cubic titanium dioxide (Fm-3m, #225), under 7.5 GPa pressure | CHGNet 0.3.0 (machine-learned potential) | enthalpy relative to the P21/c structure: 203.7 meV/atom